DFT results

At the r2SCAN+rVV10 level, Cu3Te2 [P4mm] shows a heat of formation of -0.04 eV/atom.

According to PBE, hexagonal YPt$_{2}$B [P6$_{2}$22] has a net magnetization of 0.00 μ_B/atom.

At the r2SCAN level, rhombohedral CsSiI$_{3}$ [R3m] shows a density of 4.15 g/cm3, an energy relative to competing phases of 129 meV per atom and a cohesive energy per atom of 2.63 eV/atom.

According to r2SCAN, monoclinic K$_{3}$SrMgSbO$_{6}$ [C2] has a heat of formation of -2.11 eV/atom.

According to r2SCAN, orthorhombic CuMnO$_{3}$F [Imma] has a heat of formation of -1.49 eV/atom.

At the r2SCAN level, BAsH2 [P3m1] shows a heat of formation of -0.07 eV/atom.

At the PBE level, trigonal LaHfSbO$_{6}$ [P$\bar{3}$1c] shows a heat of formation of -2.68 eV/atom.

At the r2SCAN level, orthorhombic Mn$_{3}$Rh$_{3}$Ir$_{2}$ [Cmmm] shows a net magnetization of 0.33 μ_B/atom.

At the r2SCAN+rVV10 level, Na2CuGaP2 [Ibam] shows a density of 3.73 g/cm3 and a cohesive energy per atom of 3.20 eV/atom.

At the r2SCAN+U level, GdCrO3 [Pnma] shows a maximum magnetic moment on an individual atom of 6.85 μB, a J$_{s}$ of 0.00 T and a magnetic energy difference ΔE = E$_{other}$ − E$_{FM}$ (lowest-energy other order) of -25 meV per magnetic atom.

According to r2SCAN, cubic Li$_{2}$NiSi [F$\bar{4}$3m] has a compression modulus of 90 GPa.

According to r2SCAN, ZrNiCu2Be2 [Cmmm] has a cell volume per atom of 12.0 Å³/atom.

At the r2SCAN level, orthorhombic Li$_{3}$NbO$_{4}$ [Pmn2$_{1}$] (remark: the crystal is unstable) shows an oxidative decomposition voltage relative to lithium metal of 3.43 V, a cathodic limit vs. Li of 1.32 V and a span of the voltage stability range referenced to Li of 2.11 V.

According to r2SCAN, RuSiS [Pmn21] has a density of 5.89 g/cm3, an energy relative to competing phases of 143 meV per atom and a cohesive energy per atom of 5.19 eV/atom.

At the r2SCAN level, Ba2SrPb2O7 [Pca21] shows a density of 7.45 g/cm3, an energy relative to competing phases of 11 meV per atom and a cohesive energy per atom of 4.71 eV/atom.

At the r2SCAN level, triclinic Na$_{2}$BiAuO$_{4}$ [P$\bar{1}$] shows a compression modulus of 41 GPa.

At the r2SCAN+rVV10 level, monoclinic Sr$_{2}$BeP$_{2}$ [P2$_{1}$/c] shows a net magnetization of 0.00 μ_B/atom.

At the r2SCAN+U with independent particles and HSE06's gap, at long wavelengths level, Na3Mn2O5 [P-1] (gap: HSE06, wavelength: 589, thickness: 500) shows an independent-particle refractive index in the long-wavelength limit of 2.15 and a Δn(ω→0) in the IPA of 0.123.

At the LDA level, Ba2YTaO6 [Fm-3m] (compare: mixture) shows a volume V calculated within the local density approximation (LDA) of 14.51 Å³/atom and a LDA formation energy of -3.536 eV/atom.

At the r2SCAN+rVV10 level, Rb2CuVS4 [C2] shows a density of 3.40 g/cm3 and a cohesive energy per atom of 4.04 eV/atom.

At the r2SCAN level, hexagonal LuBeSn [P6$_{3}$/mmc] shows a theoretical bandgap of 0.00 eV.

At the PBE level, rhombohedral CrGeTe$_{3}$ [R$\bar{3}$] shows a theoretical minimum vertical gap between the valence and conduction bands of 0.88 eV.

At the r2SCAN+rVV10 level, rhombohedral Pb$_{2}$FeOsO$_{6}$ [R3] shows a maximum magnetic moment on an individual atom of 3.78 μB, a J$_{s}$ of 0.19 T and a magnetic energy difference ΔE = E$_{other}$ − E$_{FM}$ (lowest-energy other order) of -137 meV per magnetic atom.

At the a learned potential, on a structure that the potential relaxed and DFT didn't level, tetragonal KBiCu$_{2}$O$_{4}$ [P4mm] shows an equilibrium volume V$_{0}$ from ML force field relaxation only (no DFT relaxation) of 14.31 Å³/atom, a formation energy from a machine-learning potential on its own relaxed structure without DFT relaxation of -1.028 eV/atom and a machine-learned force field energy above the hull of competing phases (MLFF-optimised geometry, not optimised by DFT) of 87 meV per atom.

At the HSE06 under pressure (with r2SCAN+rVV10's cells and pressures) level, antifluorite K$_{2}$Se [Fm$\bar{3}$m] shows a HSE06 band gap volume deformation potential of -2.52 eV and a dE_g/d ln V of the lowest direct gap (HSE06) of -3.38 eV.

According to r2SCAN, Rb2WBr6Cl [I41/amd] has a theoretical bandgap of 0.26 eV.

According to r2SCAN, orthorhombic MoCr$_{2}$C$_{2}$ [Cmcm] has a cell volume per atom of 10.3 Å³/atom.

At the HSE06 level, tetragonal Sr$_{2}$AuTaO$_{6}$ [I4/m] shows a theoretical minimum vertical gap between the valence and conduction bands of 2.22 eV.

At the an optimally tuned hybrid (PBE-based, with a spin-orbit correction) level, tetragonal ZnBeSe$_{2}$ [I$\bar{4}$2d] shows a theoretical lowest direct band gap minus fundamental band gap from the optimally tuned hybrid of 0.00 eV.

At the r2SCAN+rVV10 level, trigonal Na$_{3}$InCl$_{6}$ [P$\bar{3}$1c] shows a density of 2.65 g/cm3, an energy relative to competing phases of -5 meV per atom and a cohesive energy per atom of 3.27 eV/atom.

At the r2SCAN level, orthorhombic Lu$_{12}$Ni$_{5}$Al$_{2}$ [Imm2] shows a theoretical bandgap of 0.00 eV.

At the r2SCAN level, monoclinic SrCaFeOsO$_{6}$ [P2$_{1}$] shows a heat of formation of -2.23 eV/atom.